Computed values

Formula & Space group & Case & Functional & Surface formation energy [J m-2] \\
\hline
RbAgHfTe2S & P21/m & (10-1) surface & r²SCAN & 0.23 \\
orthorhombic Fe5GeSi2 & Cmcm & (111) slab & r²SCAN & 1.72 \\
orthorhombic strontium hafnate & Pnma & (010) slab & r2SCAN+rVV10 & 1.51 \\
orthorhombic IrPd2SbTe2 & Pnma & (001) slab & PBEsol & 0.59 \\
Hf15Ti4C16As4 & P-3m1 & (0001) surface & r2SCAN+rVV10 & 0.57 \\
Cd20PdSe21 & C2/m & (20-1) surface & r²SCAN & 0.37 \\
Hf(CN2)2 & Pbcn & (010) surface & r²SCAN & 0.61 \\
AlZr2N MAX phase & - & (10-11) slab & r²SCAN & 1.74 \\